Relaxed structures from a DFT study of the reaction Co* + ZrCl4(g) → [1 Zr in Co's place, with 2 Cl adsorbed]* + CoCl2(g) at a top Co atom (originally bonded to 5 O) on bare CoO(100)

They can include metastable forms and reference structures, such as a clean host or a free molecule. Learned potentials proposed many of the starting structures, and made any amorphous part.

A slab (Cl2Co63O64Zr, net moment 3 μB), relaxed in r2SCAN+rVV10 with the first 32 atoms held:
130
Lattice="11.9444 0 0 2.9861 11.9028 0 0 0 25" pbc="T T F"
Co 1.493 1.45 6.023
Co 4.479 1.45 6.024
Co 7.465 1.45 6.023
Co 10.451 1.45 6.024
O 2.986 2.96 6
O 5.972 2.96 6
O 8.958 2.96 6
O 11.944 2.96 6
Co 1.493 4.425 6.023
Co 4.479 4.425 6.024
Co 7.465 4.425 6.024
Co 10.452 4.425 6.024
O 2.986 5.935 6
O 5.972 5.935 6
O 8.958 5.935 6
O 11.944 5.935 6
Co 4.479 7.401 6.023
Co 7.465 7.401 6.024
Co 10.451 7.401 6.024
Co 13.438 7.401 6.024
O 2.986 8.911 6
O 5.972 8.911 6
O 8.958 8.911 6
O 11.944 8.911 6
Co 4.479 10.377 6.023
Co 7.465 10.377 6.024
Co 10.451 10.377 6.023
Co 13.438 10.377 6.024
O 2.986 11.887 6
O 5.972 11.887 6
O 8.958 11.887 6
O 11.944 11.887 6
Co 2.982 0.025 8.109
Co 5.968 0.028 8.101
Co 8.962 0.019 8.102
Co 11.948 0.023 8.108
O 1.498 1.518 8.125
O 4.472 1.52 8.125
O 7.465 1.509 8.116
O 10.454 1.507 8.116
Co 2.985 2.994 8.121
Co 5.971 2.995 8.1
Co 8.959 2.99 8.096
Co 11.945 2.994 8.1
O 1.512 4.499 8.117
O 4.46 4.499 8.119
O 7.466 4.481 8.108
O 10.45 4.482 8.108
Co 2.986 5.982 8.115
Co 5.978 5.974 8.086
Co 8.958 5.97 8.096
Co 11.938 5.974 8.086
O 4.461 7.463 8.122
O 7.468 7.472 8.105
O 10.448 7.471 8.106
O 13.456 7.462 8.122
Co 2.987 8.962 8.117
Co 5.972 8.955 8.098
Co 8.957 8.959 8.092
Co 11.945 8.954 8.097
O 4.478 10.44 8.127
O 10.45 10.446 8.114
O 13.444 10.437 8.126
O 7.461 10.45 8.115
O 0.01 0.03 10.219
O 2.982 0.035 10.226
O 5.963 0.034 10.211
O 8.964 0.018 10.211
Co 1.502 1.529 10.248
Co 4.466 1.532 10.248
Co 7.468 1.509 10.225
Co 10.454 1.506 10.226
O 5.979 2.992 10.202
O 8.96 2.994 10.201
O 11.939 2.991 10.202
Co 1.493 4.495 10.193
Co 4.479 4.496 10.194
Co 7.471 4.48 10.215
Co 10.446 4.48 10.215
O 5.999 5.971 10.161
O 8.957 5.972 10.202
O 11.917 5.97 10.162
Co 4.479 7.479 10.199
Co 7.479 7.479 10.204
Co 10.437 7.478 10.204
Co 13.436 7.478 10.2
O 5.981 8.957 10.198
O 8.955 8.967 10.199
O 11.935 8.953 10.197
Co 7.462 10.457 10.224
Co 10.449 10.452 10.22
O 2.986 3.016 10.277
O 2.987 8.965 10.277
Co 4.471 10.436 10.255
Co 13.45 10.432 10.251
O 2.986 5.998 10.378
O 1.432 4.587 12.221
O 4.543 4.591 12.222
Co 6.084 6.031 12.241
Co 11.831 6.031 12.237
O 4.552 7.421 12.233
O 13.362 7.422 12.235
Co 2.98 0.079 12.327
Co 5.972 0.093 12.311
Co 8.965 0.08 12.311
Co 11.946 0.075 12.315
O 10.453 1.547 12.322
O 7.469 1.552 12.32
Co 8.959 3.046 12.309
Co 11.937 3.048 12.304
Co 5.98 3.052 12.303
O 7.487 4.517 12.328
O 10.43 4.515 12.327
Co 8.957 6.038 12.311
O 7.49 7.526 12.311
O 10.425 7.525 12.309
Co 5.998 9.02 12.299
Co 8.958 9.031 12.299
Co 11.919 9.021 12.295
O 4.49 10.469 12.342
O 7.467 10.492 12.327
O 10.449 10.491 12.322
O 13.431 10.469 12.337
O 1.483 1.552 12.354
O 4.487 1.559 12.353
Co 2.985 3.012 12.494
Co 2.987 9.01 12.497
Zr 2.985 6.011 12.697
Cl 2.987 4.234 14.623
Cl 2.985 7.801 14.616

A slab (Cl2Co63O64Zr, net moment 3 μB), relaxed in r2SCAN+rVV10 with the first 32 atoms held:
130
Lattice="11.9444 0 0 2.9861 11.9028 0 0 0 25" pbc="T T F"
Co 1.493 1.45 6.023
Co 4.479 1.45 6.024
Co 7.465 1.45 6.023
Co 10.451 1.45 6.024
O 2.986 2.96 6
O 5.972 2.96 6
O 8.958 2.96 6
O 11.944 2.96 6
Co 1.493 4.425 6.023
Co 4.479 4.425 6.024
Co 7.465 4.425 6.024
Co 10.452 4.425 6.024
O 2.986 5.935 6
O 5.972 5.935 6
O 8.958 5.935 6
O 11.944 5.935 6
Co 4.479 7.401 6.023
Co 7.465 7.401 6.024
Co 10.451 7.401 6.024
Co 13.438 7.401 6.024
O 2.986 8.911 6
O 5.972 8.911 6
O 8.958 8.911 6
O 11.944 8.911 6
Co 4.479 10.377 6.023
Co 7.465 10.377 6.024
Co 10.451 10.377 6.023
Co 13.438 10.377 6.024
O 2.986 11.887 6
O 5.972 11.887 6
O 8.958 11.887 6
O 11.944 11.887 6
Co 0.006 0.023 8.094
Co 2.987 0.023 8.096
Co 5.97 0.023 8.097
Co 8.957 0.025 8.094
O 1.502 1.511 8.113
O 4.475 1.525 8.12
O 7.46 1.515 8.109
O 10.456 1.516 8.116
Co 2.984 3.003 8.107
Co 5.973 3.002 8.1
Co 8.955 2.997 8.097
Co 11.953 2.997 8.095
O 1.5 4.496 8.126
O 4.468 4.502 8.126
O 7.463 4.492 8.119
O 10.456 4.494 8.117
Co 2.977 5.976 8.118
Co 5.975 5.974 8.101
Co 8.954 5.975 8.116
Co 11.95 5.975 8.119
O 4.466 7.453 8.128
O 7.461 7.462 8.118
O 10.454 7.463 8.113
O 13.444 7.455 8.129
Co 2.982 8.948 8.1
Co 5.974 8.945 8.101
Co 8.954 8.954 8.092
Co 11.951 8.953 8.092
O 4.482 10.431 8.119
O 7.456 10.448 8.11
O 10.454 10.445 8.109
O 13.448 10.445 8.108
O 0.011 0.015 10.2
O 2.987 0.033 10.206
O 5.967 0.037 10.197
O 8.956 0.031 10.192
Co 1.502 1.505 10.222
Co 4.483 1.517 10.225
Co 7.461 1.516 10.219
Co 10.453 1.514 10.215
O 2.986 3.028 10.229
O 5.97 3.008 10.208
O 8.946 2.987 10.188
O 11.986 2.972 10.191
Co 4.479 4.49 10.219
Co 7.482 4.503 10.238
Co 10.455 4.5 10.189
O 5.964 5.972 10.217
Co 4.475 7.475 10.216
Co 7.492 7.467 10.237
Co 10.454 7.465 10.186
O 2.985 8.941 10.214
O 5.97 8.94 10.207
O 8.94 8.984 10.172
O 11.979 8.978 10.176
Co 4.487 10.437 10.221
Co 7.463 10.447 10.217
Co 10.45 10.443 10.215
Co 13.44 10.456 10.208
Co 1.465 4.51 10.256
O 2.97 5.983 10.346
O 8.95 5.984 10.255
O 11.96 5.979 10.266
Co 13.409 7.469 10.254
O 10.465 4.379 12.185
O 10.464 7.676 12.162
Co 2.995 0.051 12.316
Co 5.977 0.087 12.306
Co 8.947 0.09 12.3
Co 11.938 0.066 12.303
O 1.495 1.505 12.34
O 4.483 1.53 12.327
O 10.449 1.51 12.303
O 7.46 1.572 12.327
Co 2.966 2.944 12.317
Co 8.951 3.039 12.302
Co 11.933 3.005 12.286
Co 6 3.051 12.308
O 4.482 4.509 12.32
Co 6.043 6.026 12.281
O 4.483 7.473 12.315
O 7.476 7.508 12.328
Co 5.999 9 12.301
Co 8.955 9.027 12.298
Co 11.94 9.042 12.287
Co 2.974 9.069 12.285
O 4.487 10.455 12.318
O 7.464 10.475 12.317
O 10.447 10.534 12.302
O 13.428 10.485 12.314
O 1.527 4.468 12.403
O 7.47 4.531 12.352
O 13.467 7.505 12.375
Co 8.95 6.025 12.522
Zr 2.944 5.987 12.626
Co 11.569 6.034 12.563
Cl 10.186 6.045 14.552
Cl 3.114 6.019 15.022

A slab (Cl2Co63O64Zr, net moment 3 μB), relaxed in r2SCAN+rVV10 with the first 32 atoms held:
130
Lattice="11.9444 0 0 2.9861 11.9028 0 0 0 25" pbc="T T F"
Co 1.493 1.45 6.023
Co 4.479 1.45 6.024
Co 7.465 1.45 6.023
Co 10.451 1.45 6.024
O 2.986 2.96 6
O 5.972 2.96 6
O 8.958 2.96 6
O 11.944 2.96 6
Co 1.493 4.425 6.023
Co 4.479 4.425 6.024
Co 7.465 4.425 6.024
Co 10.452 4.425 6.024
O 2.986 5.935 6
O 5.972 5.935 6
O 8.958 5.935 6
O 11.944 5.935 6
Co 4.479 7.401 6.023
Co 7.465 7.401 6.024
Co 10.451 7.401 6.024
Co 13.438 7.401 6.024
O 2.986 8.911 6
O 5.972 8.911 6
O 8.958 8.911 6
O 11.944 8.911 6
Co 4.479 10.377 6.023
Co 7.465 10.377 6.024
Co 10.451 10.377 6.023
Co 13.438 10.377 6.024
O 2.986 11.887 6
O 5.972 11.887 6
O 8.958 11.887 6
O 11.944 11.887 6
Co 2.988 0.028 8.098
Co 5.976 0.022 8.096
Co 8.958 0.022 8.099
Co 11.942 0.023 8.097
O 1.494 1.521 8.116
O 4.483 1.524 8.114
O 7.469 1.521 8.115
O 10.447 1.517 8.114
Co 2.988 2.996 8.102
Co 5.973 2.999 8.1
Co 8.957 2.999 8.099
Co 11.943 2.995 8.096
O 1.5 4.498 8.118
O 4.472 4.5 8.122
O 7.46 4.493 8.124
O 10.453 4.487 8.118
Co 2.99 5.978 8.114
Co 5.97 5.976 8.104
Co 8.957 5.973 8.099
Co 11.942 5.973 8.095
O 4.476 7.462 8.131
O 7.455 7.465 8.123
O 10.454 7.46 8.113
O 13.448 7.453 8.123
Co 11.946 8.95 8.096
Co 2.986 8.956 8.1
Co 5.97 8.951 8.119
Co 8.959 8.952 8.096
O 4.483 10.438 8.121
O 7.457 10.439 8.117
O 10.456 10.44 8.112
O 13.437 10.436 8.114
O 5.995 0.042 10.183
O 8.962 0.024 10.209
O 11.93 0.034 10.188
O 2.997 0.056 10.194
Co 1.494 1.502 10.227
Co 4.486 1.505 10.226
Co 7.47 1.514 10.224
Co 10.448 1.512 10.223
O 2.985 3.026 10.218
O 5.961 3.007 10.214
O 8.957 3 10.212
O 11.944 2.998 10.204
Co 1.492 4.486 10.205
Co 4.478 4.497 10.224
Co 7.462 4.494 10.228
Co 10.448 4.485 10.221
O 5.951 5.97 10.234
O 8.962 5.962 10.2
O 11.951 5.968 10.21
Co 4.481 7.501 10.232
Co 7.467 7.487 10.217
Co 10.444 7.475 10.213
Co 13.438 7.477 10.213
O 2.965 8.949 10.22
O 11.951 8.944 10.201
O 8.974 8.954 10.19
Co 4.491 10.449 10.212
Co 7.467 10.438 10.213
Co 10.452 10.443 10.223
Co 13.438 10.446 10.226
O 2.988 5.985 10.326
O 5.964 8.948 10.271
O 4.453 10.545 12.242
O 7.534 10.532 12.233
Co 3.002 0.017 12.341
Co 5.994 0.076 12.306
Co 8.964 0.076 12.31
Co 11.948 0.09 12.306
O 1.5 1.542 12.318
O 4.492 1.542 12.327
O 7.476 1.554 12.326
O 10.452 1.553 12.328
Co 3.018 2.941 12.303
Co 6.001 3.035 12.307
Co 11.928 3.031 12.297
Co 8.958 3.052 12.319
O 1.487 4.495 12.299
O 7.466 4.517 12.332
O 10.444 4.525 12.337
Co 8.967 6.034 12.307
Co 11.843 6.036 12.278
Co 6.066 6.055 12.306
O 4.416 7.464 12.335
O 7.527 7.471 12.273
O 10.449 7.525 12.308
O 13.417 7.461 12.327
Co 8.931 9.022 12.326
Co 11.93 9.025 12.295
Co 3.048 9.095 12.31
O 10.469 10.483 12.317
O 13.437 10.466 12.323
O 4.474 4.514 12.355
Co 6.011 9.004 12.521
Zr 2.964 5.991 12.637
Cl 6.034 9.136 14.739
Cl 2.87 5.899 15.023

A slab (Cl2Co63O64Zr, net moment 3 μB), relaxed in r2SCAN+rVV10 with the first 32 atoms held:
130
Lattice="11.9444 0 0 2.9861 11.9028 0 0 0 25" pbc="T T F"
Co 1.493 1.45 6.023
Co 4.479 1.45 6.024
Co 7.465 1.45 6.023
Co 10.451 1.45 6.024
O 2.986 2.96 6
O 5.972 2.96 6
O 8.958 2.96 6
O 11.944 2.96 6
Co 1.493 4.425 6.023
Co 4.479 4.425 6.024
Co 7.465 4.425 6.024
Co 10.452 4.425 6.024
O 2.986 5.935 6
O 5.972 5.935 6
O 8.958 5.935 6
O 11.944 5.935 6
Co 4.479 7.401 6.023
Co 7.465 7.401 6.024
Co 10.451 7.401 6.024
Co 13.438 7.401 6.024
O 2.986 8.911 6
O 5.972 8.911 6
O 8.958 8.911 6
O 11.944 8.911 6
Co 4.479 10.377 6.023
Co 7.465 10.377 6.024
Co 10.451 10.377 6.023
Co 13.438 10.377 6.024
O 2.986 11.887 6
O 5.972 11.887 6
O 8.958 11.887 6
O 11.944 11.887 6
Co 2.98 0.029 8.089
Co 5.98 0.025 8.09
Co 8.958 0.017 8.104
Co 11.945 0.018 8.104
O 1.485 1.526 8.111
O 4.478 1.525 8.108
O 7.475 1.523 8.11
O 10.454 1.506 8.119
Co 2.982 2.998 8.101
Co 5.973 2.998 8.096
Co 8.963 2.995 8.098
Co 11.941 2.998 8.097
O 1.499 4.506 8.124
O 4.463 4.497 8.115
O 7.462 4.491 8.119
O 10.457 4.483 8.114
Co 2.991 5.983 8.116
Co 5.964 5.973 8.096
Co 8.963 5.972 8.096
Co 11.941 5.977 8.101
O 4.471 7.462 8.128
O 7.459 7.465 8.115
O 10.457 7.462 8.118
O 13.451 7.457 8.131
Co 2.989 8.956 8.105
Co 5.965 8.951 8.113
Co 8.964 8.952 8.108
Co 11.942 8.951 8.101
O 4.478 10.437 8.124
O 7.46 10.44 8.106
O 10.455 10.438 8.116
O 13.44 10.432 8.122
O 8.963 0.008 10.213
O 11.946 0.013 10.212
O 2.97 0.073 10.165
O 5.999 0.056 10.165
Co 1.484 1.515 10.221
Co 4.484 1.507 10.216
Co 7.476 1.51 10.219
Co 10.453 1.5 10.228
O 2.976 3.036 10.219
O 5.959 3.007 10.2
O 8.966 2.988 10.205
O 11.946 2.998 10.207
Co 1.491 4.499 10.216
Co 4.473 4.491 10.219
Co 7.466 4.486 10.215
Co 10.451 4.483 10.223
O 5.927 5.959 10.202
O 8.975 5.951 10.189
O 11.948 5.974 10.219
Co 7.466 7.482 10.184
Co 10.423 7.486 10.235
Co 13.433 7.48 10.215
O 11.943 8.941 10.214
O 2.981 8.953 10.237
O 8.964 8.959 10.225
Co 4.512 10.447 10.244
Co 7.47 10.442 10.174
Co 10.429 10.433 10.244
Co 13.436 10.441 10.234
O 3.004 6.006 10.348
Co 4.497 7.51 10.254
O 5.959 8.953 10.251
O 7.469 10.617 12.138
O 7.457 7.376 12.176
Co 2.987 0.071 12.3
Co 5.987 0.067 12.297
Co 8.956 0.064 12.312
Co 11.961 0.075 12.316
O 1.495 1.541 12.325
O 7.477 1.533 12.321
O 10.458 1.537 12.327
O 4.493 1.575 12.312
Co 3.016 2.961 12.307
Co 6.008 3.021 12.296
Co 8.965 3.033 12.313
Co 11.927 3.033 12.3
O 1.499 4.502 12.314
O 7.474 4.478 12.31
O 10.447 4.514 12.343
Co 6.035 6 12.276
Co 8.953 6.017 12.301
Co 11.827 6.036 12.287
O 10.423 7.513 12.348
O 13.411 7.464 12.325
Co 11.91 9.02 12.3
Co 3.046 9.086 12.31
O 4.509 10.493 12.327
O 10.445 10.473 12.331
O 13.444 10.459 12.333
O 4.475 4.529 12.359
O 4.446 7.504 12.402
Co 6.156 9.023 12.529
Co 8.903 9.004 12.532
Zr 2.974 6.019 12.633
Cl 7.559 9.028 14.534
Cl 2.894 5.959 15.032
